First-principles data

r²SCAN run on Ca2PbO4 (Pbam) finished: phonon cut-off frequency ν_max = 580 cm⁻¹, frequency of the highest longitudinal optical (LO) mode at the Γ point = 580 cm⁻¹, ⟨ω_ph⟩ = 298 cm⁻¹, Debye temperature Θ_D based on the mean phonon frequency ⟨ω⟩ = 571 K, maximum phonon gap = 0 cm⁻¹, vibrational zero-point energy = 55.4 meV per atom
r2SCAN+rVV10 run on BaAl2S4 (I422), at 300 K finished: median v_g (heat carriers, highest-κ direction) = 3.0 km s⁻¹, median lifetime of the phonons responsible for heat conduction along the easiest heat-flow direction = 4.8 ps
PBEsol+SOC run on BaPt2Al5 (Immm) finished: electrical resistivity at 300 K = 21.0 uOhm cm
HSE06+SOC run on tetragonal Ru2Si3 finished: intrinsic σ/τ at 600 K = 0.0011 ×10¹⁸ per Ω m s, intrinsic σ/τ at 900 K = 0.033 ×10¹⁸ per Ω m s